DFT results

When Nb3Mo3CoAl (R3) is calculated with PBEsol+DMFT, the largest long-lived d-shell local moment in the paramagnetic state is 0.603 μB and the largest unscreened (instantaneous) d-shell local moment is 1.776 μB. We ran PET-OMat-S (machine-learned potential) on P substituting for S in Pu2O2S (P-3m1) (1 in 6) and found that its substitution energy is 1.28 eV.